Simulation summary

compound  space group  system  theory  result
monoclinic ScGa3N4  Cm  -  TASK  calculated direct–fundamental bandgap difference (TASK) 0.09 eV
FeB-type TiSi  -  interstitial Be  DFT (r2SCAN)  Be–host binding energy for a single guest atom -1.99 eV; change in cell volume induced by one extra beryllium atom 7.8 Å³; total magnetic moment of the cell with one extra Be atom relative to the pristine cell 0.00 μ_B
La2Cu2Ag  P4/mbm  -  DFT (r2SCAN)  compression modulus 60 GPa
tetragonal ErAgAs2  P4/nmm  (102) surface plane  DFT (r2SCAN)  ΔE_ads of undissociated H2 at the r²SCAN level -0.18 eV
tetragonal BaAg2SiSe4  I-42m  -  the study of doping limits (r2SCAN+rVV10, against HSE06's band edges)  EC − EF at the n-type doping limit 0.95 eV
PON  I212121  -  DFT (r2SCAN)  density ρ 2.73 g/cc; signed distance to the hull of all other phases (positive above) -57 meV atom⁻¹; energy of cohesion 4.94 eV per atom
MnAs2O6  P-31m  -  DFT (r2SCAN)  modulus of rigidity 75 GPa; modulus of elasticity 194 GPa
tetragonal Cs2K2Au  P4/mmm  -  r2SCAN+rVV10  volume per atom 68.1 Å³/atom